{"formula": "CsCd2BO3Cl2", "sg": "R32, rhombohedral", "xc": "r2SCAN+D3(BJ)", "calculated band gap [eV]": 3.1}
{"formula": "Mo6IrCu intermetallic", "sg": "P4/mmm, tetragonal", "xc": "HSE06", "calculated band gap [eV]": 0.0}
{"formula": "BaPdSiGe2", "sg": "Fmm2, orthorhombic", "xc": "vdW-DF3-opt1", "calculated band gap [eV]": 0.0}
{"formula": "barium lanthanum tantalum oxide Ba2LaTaO6", "sg": "C2/m, monoclinic", "case": "P = 10 GPa", "xc": "PBEsol", "calculated band gap [eV]": 3.6}
{"formula": "CsLi2SeCl", "sg": "I4mm", "xc": "RS-DDH", "calculated band gap [eV]": 5.1}
{"formula": "MgLi2SiSe4", "sg": "I-42m, tetragonal", "xc": "HSE06", "calculated band gap [eV]": 3.3}
{"formula": "TiMo2TaSi4", "sg": "Pmm2", "case": "+1.5% uniaxial strain along [010]", "xc": "r²SCAN", "calculated band gap [eV]": 0.0}
{"formula": "CaC2", "sg": "P42/mnm", "xc": "HSE06", "calculated band gap [eV]": 3.2}
{"formula": "Sr2ScSbO6", "sg": "Fm-3m, cubic", "xc": "LDA", "calculated band gap [eV]": 4.1}
{"formula": "InMnGaF6", "sg": "P312", "xc": "HSE06+SOC", "calculated band gap [eV]": 4.5}
{"formula": "In2Ga2AlSb5", "sg": "R3m", "xc": "HSE06", "calculated band gap [eV]": 0.3}
{"formula": "zinc bismuth iodide ZnBiI", "sg": "Cmcm, orthorhombic", "case": "uniaxially strained by -0.8% along [001]", "xc": "PBEsol0", "remark": "doubtful", "calculated band gap [eV]": 1.2}
{"formula": "silver thallium tin chloride AgTlSnCl6", "sg": "P312, trigonal", "xc": "r²SCAN", "calculated band gap [eV]": 2.0}
{"formula": "Au2AgSn intermetallic", "sg": "Pm, monoclinic", "case": "using the Au2InSn cell parameters", "xc": "HSE06", "calculated band gap [eV]": 0.0}
{"formula": "HfTeSe", "sg": "C2/m", "case": "at 4 GPa", "xc": "HSEsol", "calculated band gap [eV]": 0.0}
{"formula": "hafnium selenide HfSe", "sg": "I41md, tetragonal", "xc": "HSE06", "calculated band gap [eV]": 0.2}
{"formula": "Ti4ZnPt", "sg": "Cmmm", "xc": "r²SCAN", "calculated band gap [eV]": 0.0}
{"formula": "ordered AlSb0.75As0.25", "sg": "R-3m, rhombohedral", "case": "P = 4.5 GPa", "xc": "HSE06", "calculated band gap [eV]": 0.0}
{"formula": "rubidium potassium mercury telluride RbKHgTe", "sg": "F-43m, cubic", "xc": "AM05", "calculated band gap [eV]": 1.8}
{"formula": "wurtzite cadmium selenide", "case": "-1.5% (11-20) biaxial strain", "lab value": "unstrained CdSe (P63mc): band gap 1.7 eV (bulk)", "xc": "PBEsol", "calculated band gap [eV]": 0.5}
{"formula": "titanium aluminum nitride Ti3AlN", "sg": "P4/mbm, tetragonal", "case": "using the Ti3GaN cell parameters", "xc": "r²SCAN", "calculated band gap [eV]": 0.0}
{"formula": "beryllium lead cadmium sulfide BePbCd2S4", "sg": "I-42m, tetragonal", "xc": "HSE06", "calculated band gap [eV]": 1.7}
{"formula": "thortveitite-type yttrium disilicate", "case": "-1% (001) biaxial strain", "xc": "HSE06", "calculated band gap [eV]": 6.7}
{"formula": "In2CO", "sg": "R-3m, rhombohedral", "xc": "optB86b-vdW", "calculated band gap [eV]": 0.0}